Computed values

diamond cubic Si (space group Fd-3m), Pd on Si's site, charge +1, spin 1/2, about C3v symmetry
functional: DD-PBE0 on HSE06 geometries
N↑ − N↓ summed over all Pd atoms: 0.17 electrons
N↑ − N↓ summed over all Si atoms: 0.83 electrons